Simulation summary

According to PET-OMat-S (machine-learned potential), AlGaS3 [Cc, No. 9] (uniaxially strained by +0.5% along [001]) has a V/N of 22.8 A^3/atom.
According to DFT-LDA, Mg2Te5Zn3 [I-4m2, No. 119] has a V/N of 29.2 A^3/atom.
At the GGA-PBEsol level, Ba2InMg3 [R-3m, No. 166] shows a V/N of 31.2 A^3/atom.
According to GGA-PBEsol, AgCuS4Tl2 [I-42m, No. 121] (ε_biax = +1.2% in the (001) plane) has a V/N of 23.4 A^3/atom.
At the GGA-PBEsol level, zincblende beryllium sulfide (ε_biax = -2% in the (111) plane) shows a V/N of 13.7 A^3/atom.
At the r2SCAN+D3(BJ) level, B2BrI5 [Pm] (at 4 GPa) shows a V/N of 29.5 A^3/atom.
According to DFT-LDA, GeO4Ti [I-4m2, No. 119] has a V/N of 10.7 A^3/atom.
At the DFT-LDA level, MoRh2 [P6_3/mmc, No. 194] shows a V/N of 14.1 A^3/atom.
At the r2SCAN meta-GGA level, Na2SbScTe4 [P2/m, No. 10] shows a V/N of 30.5 A^3/atom.
At the SCAN level, AuInSc2 [P4/mmm, No. 123] (P = 0.5 GPa) shows a V/N of 20.5 A^3/atom.
According to r2SCAN+D3(BJ), Al3AsInSb3 [Amm2, No. 38] has a V/N of 28.7 A^3/atom.
According to GAM, AlAs2Ga2In2Sb3 [Cm, No. 8] has a V/N of 31.0 A^3/atom.
According to PET-OMat-S (machine-learned potential), AlBaNbO6Sr [F-43m, No. 216] has a V/N of 12.7 A^3/atom.
At the GGA-PBEsol level, B2CuHf2 [Cmmm, No. 65] shows a V/N of 12.4 A^3/atom.
According to BEEF-vdW, AlGa7S8 [P3m1, No. 156] (uniaxially strained by +1% along [11-20]) has a V/N of 23.7 A^3/atom.
According to DFT-LDA, BiN3Nb3Ta [Cm, No. 8] has a V/N of 14.5 A^3/atom.